Calculated properties

[r2SCAN meta-GGA] YZr₂Si₂ [I4/mmm]: net magnetization = 0.00 μB/atom
[r²SCAN+U] Ca₇Mg₃O₁₀ [P1]: net magnetization = 0.00 μB/atom
[r2SCAN meta-GGA] Pb₂HgO₂I₂ [C2/m]: formation energy per atom = -0.89 eV per atom
[r²SCAN+rVV10] Cd₃SnAs₂Te₂ [Pmc2₁]: average volume per atom = 31.6 Å3/atom
[r²SCAN+rVV10] KC₈ [Fddd]: average volume per atom = 12.4 Å3/atom
[r2SCAN meta-GGA] TlNbO4 [P2/c]: average volume per atom = 12.8 Å3/atom
[r²SCAN+rVV10] Au2PbP2 [Cmcm]: net magnetization = 0.00 μB/atom
[r2SCAN meta-GGA] Ca₃SiO₅ [R-3]: mass density = 2.52 g/cm^3, formation energy ΔEcp relative to the most competing phases = 224 meV atom⁻¹, cohesive energy = 5.87 eV per atom; vs expt.: Ca3SiO5 (hatrurite, R3m): density = 3.02 g/cm³ (X-ray density)
[r2SCAN meta-GGA] ThIrPdPt [Pmmm]: mass density = 16.56 g/cm^3, formation energy ΔEcp relative to the most competing phases = 59 meV atom⁻¹, cohesive energy = 6.61 eV per atom, DOS(EF) = 0.50 per eV per atom
[r²SCAN+rVV10] MgCoTe₂ [I-42d]: average volume per atom = 29.7 Å3/atom
[r²SCAN+U] ScAl2CrO6 [R3]: mass density = 4.30 g/cm^3, formation energy ΔEcp relative to the most competing phases = 57 meV atom⁻¹
[r²SCAN+rVV10] KAgH2 [I4/mcm]: average volume per atom = 16.4 Å3/atom
[r2SCAN meta-GGA] Rb₃K₅O₄ [Cm]: average volume per atom = 23.1 Å3/atom
[r2SCAN meta-GGA] NaLu₂PS₂ [P-3m1]: formation energy per atom = -1.99 eV per atom
[r2SCAN meta-GGA] NaCo(CO3)2 [R-3], no spin: formation energy per atom = -1.54 eV per atom
[r²SCAN+rVV10] BaCoSe₂ [C2/c]: net magnetization = 0.00 μB/atom
[r²SCAN+rVV10] CmWO₃N [Cc]: mass density = 10.29 g/cm^3, formation energy ΔEcp relative to the most competing phases = 27 meV atom⁻¹, cohesive energy = 6.80 eV per atom
[r2SCAN meta-GGA] LiBC₃ [Cmmm]: net magnetization = 0.00 μB/atom
[r2SCAN meta-GGA] NaO₃ [Imm2]: formation energy per atom = -0.62 eV per atom
[r²SCAN+rVV10] InTaS₂ [P3m1]: net magnetization = 0.00 μB/atom
[r²SCAN+U] Li2CrO2F [P-3m1]: average volume per atom = 8.5 Å3/atom
[HSE06 hybrid DFT] KHg₂TaF₆ [Fm-3m]: calculated band gap = 4.10 eV
[r2SCAN meta-GGA] YPtIn [Pnma], no spin: average volume per atom = 21.8 Å3/atom
[r²SCAN+rVV10] CsOsCl₆ [R-3]: formation energy per atom = -1.19 eV per atom
[r²SCAN+U] Mn₂F₇ [C2] (remark: the magnetic order is undecided): net magnetization = 0.11 μB/atom
[r²SCAN+U] LiFeAs₂O₇ [C2]: largest atomic magnetic moment = 4.01 Bohr magnetons, net magnetization = 0.00 T, E(lowest non-FM order) − E(FM) = -19 meV per magnetic atom; vs expt.: ordered moment = 4.28 μB (for Fe, incommensurate spiral structure, neutron powder diffraction)
[a study of an altermagnet's splitting in HSE06 (with r²SCAN's k-mesh correction)] CuNi(OH)₂F₂ [Fdd2] (remark: from a coarse k-mesh): HSE06 mean altermagnetic band splitting = 0.060 eV
[r²SCAN+U] CrCO₃ [C2/c]: largest atomic magnetic moment = 3.15 Bohr magnetons, net magnetization = 0.00 T, E(lowest non-FM order) − E(FM) = -9 meV per magnetic atom
[r²SCAN+U] MnSbO2F4 [P1]: net magnetization = 0.00 μB/atom
[r2SCAN meta-GGA] SrFe₂Al₉ [P6/mmm]: net magnetization = 0.00 μB/atom
[r2SCAN meta-GGA] CsMgPdF5 [Imma]: calculated minimum direct band gap = 1.29 eV
[r²SCAN+U fit to orders, mean field] Co₂Mn₃F₁₀ [C2/m], transition: Curie: mean-field Curie temperature from energy mapping = 75 K